DFT results

## ZnKAs in P6$_3$/mmc
HSE06 hybrid DFT results
calculated VBM–CBM gap: 1.24 eV